Crystal & Symmetry & System & Theory & Adhesion work with the platinum (111) surface predicted by a machine-learned interatomic potential on its own optimized geometry, without DFT optimization [J m-2] & Ratio of work of adhesion to work of cohesion for the interface with Pt(111) (relaxed and evaluated with a machine-learning interatomic potential, without DFT relaxation) & Specific interfacial energy with the (111) face of platinum from an ML force field (geometry optimised by the force field rather than DFT) [J m-2] \\
\hline
BiAsO4 (bismuth orthoarsenate) & P21/c & partner: Pt(111) & a learned potential, on a structure that it relaxed and DFT didn't & 0.80 & 0.18 & 1.95 \\